Crystal & Symmetry & Theory & Result & expt. \\
\hline
NaSiSrTe & P-4 & r2SCAN+rVV10 & formation energy -0.92 eV/atom & - \\
titanium trialuminide (TiAl3) & R-3m & r2SCAN meta-GGA & crystallographic density D_x 3.26 g cm⁻³; signed distance to the hull of all other phases (positive above) 294 meV per atom; energy of cohesion 4.01 eV/atom; DOS(E_F) 0.50 per eV per atom & TiAl3 (I4/mmm): density = 3.4 g/cm³ \\
Co9PtAl5Te2 & I4mm & r2SCAN meta-GGA & crystallographic density D_x 7.99 g cm⁻³; signed distance to the hull of all other phases (positive above) 165 meV per atom; energy of cohesion 4.41 eV/atom; DOS(E_F) 0.34 per eV per atom & - \\
As4In4Te5Zn5 & Imm2 & r2SCAN+rVV10 & total magnetic moment per atom 0.00 μB per atom & - \\